{"formula": "monoclinic Ga2Al3As5", "sg": "Cm", "xc": "GFN1-xTB (tight binding)", "average volume per atom [Å³/atom]": 23}
{"formula": "CrC", "sg": "Fm-3m", "case": "+1.6% biaxial strain in the (110) plane", "xc": "optB88-vdW", "average volume per atom [Å³/atom]": 9}
{"formula": "tetragonal Sc5TiIn2N2", "sg": "I4/mmm", "xc": "optPBE-vdW", "average volume per atom [Å³/atom]": 17}
{"formula": "rhombohedral Cd4BeTe5", "sg": "R3m", "case": "uniaxially strained by +1% along [0001]", "xc": "MACE-MPA-0 (machine-learned potential)", "average volume per atom [Å³/atom]": 34}